DFT results

a free-standing (001) film of 6 cation layers cut from monoclinic (P21/c) HfO2, 2×1 cell, bare, doped with 1 La for Hf and 1 interstitial H per 53 Å² cell, dopants in the middle layers by r2SCAN+rVV10 (remark: not checked against measurements) -> solution energy (taking up hexagonal La2O3 and H2O and giving off monoclinic HfO2) 0.948 eV per La, magnitude of the change on doping in the vacuum-level step 0.22 eV
free-standing Hf<sub>0.5</sub>Zr<sub>0.5</sub>O<sub>2</sub> slab (parent phase: polar orthorhombic Pca21, orientation: (001), cation layers: 6), polar axis c, Hf and Zr in alternate planes, 1×2 cell, with 2 × (OH⁻ added on the positive face and H⁺ added on the negative face), doped with 2 La for Hf and 1 O vacancy per 53 Å² cell, dopants in the outermost cation layer at the polarization's positive face by PBEsol on r2SCAN+rVV10 geometries (remark: not checked against measurements; includes a lasting rearrangement of the host) -> solution energy (taking up hexagonal La2O3 and giving off monoclinic HfO2) -0.724 eV per La
free-standing ZrO<sub>2</sub> slab (parent phase: polar orthorhombic Pca21, orientation: (100), cation layers: 6), polar axis c, 1×2 cell, bare, doped with 1 La for Zr and 1 interstitial H per 51 Å² cell, dopants in the outermost cation layer by LDA on r2SCAN+rVV10 geometries (remark: not checked against measurements; the doped film is only metastable) -> solution energy (taking up hexagonal La2O3 and H2O and giving off monoclinic ZrO2) -2.132 eV per La, change on doping in the vacuum-level step (face near the dopants minus far face) -0.87 eV